DFT (r2SCAN) gives La2Th5O13 [R3m] a splitting of the top two valence bands of 0.13 eV.
r²SCAN+rVV10 predicts that C2H5Cl3O [Pca21, No. 29] has a splitting of the top two valence bands of 0.00 eV.